Computed values

DFT-r2SCAN run on Cu2In5Zr4 [C2/m, No. 12] finished: mass density = 7.76 g cm⁻³, energy relative to competing phases = 99 meV/atom, E_coh = 4.14 eV atom⁻¹, DOS at EF = 0.51 per eV per atom
DFT-r2SCAN run on Au4BaCa2 [Immm, No. 71] finished: mass density = 8.97 g cm⁻³, energy relative to competing phases = 1 meV/atom, E_coh = 3.67 eV atom⁻¹, DOS at EF = 0.38 per eV per atom
DFT-r2SCAN run on Ca2Cu4GaSi3 [P4mm, No. 99] finished: mass density = 4.94 g cm⁻³, energy relative to competing phases = 11 meV/atom, E_coh = 4.06 eV atom⁻¹, DOS at EF = 0.36 per eV per atom
vdW-DF3-opt2 run on lead sulfide [Cmcm, No. 63] finished: mass density = 7.68 g cm⁻³, energy relative to competing phases = 36 meV/atom; vs measured: PbS (cubic, Fm-3m): density = 7.6 g/cm³ (298 K)
r2SCAN+rVV10 run on LaMgHg [P-62m] finished: mass density = 7.54 g cm⁻³, energy relative to competing phases = -54 meV/atom, E_coh = 2.75 eV atom⁻¹, DOS at EF = 0.76 per eV per atom
DFT-r2SCAN run on Pd9Tl2Sb [I4mm] finished: mass density = 12.50 g cm⁻³, energy relative to competing phases = 19 meV/atom, E_coh = 3.91 eV atom⁻¹, DOS at EF = 0.49 per eV per atom
DFT-r2SCAN run on CdPt2U2 [P4/mbm, No. 127] finished: mass density = 14.39 g cm⁻³, energy relative to competing phases = -28 meV/atom, E_coh = 5.38 eV atom⁻¹, DOS at EF = 0.90 per eV per atom
DFT-r2SCAN run on AuMn2Ti3 [P4/mmm, No. 123] finished: mass density = 8.10 g cm⁻³, E_coh = 4.23 eV atom⁻¹, DOS at EF = 0.77 per eV per atom